ZrIr (space group No. 62) | phonons alone in PBEsol, at 300 K | mean free path of electrons at 300 K 5.4 nm
BaLa<sub>9</sub>Al<sub>2</sub>N<sub>8</sub> (space group No. 99) | phonons alone in PBEsol, at 300 K | mean free path of electrons at 300 K 3.8 nm
NaCaMgZrCo<sub>3</sub>Si<sub>3</sub> (space group No. 129) | phonons alone in PBEsol, at 300 K | mean free path of electrons at 300 K 7.0 nm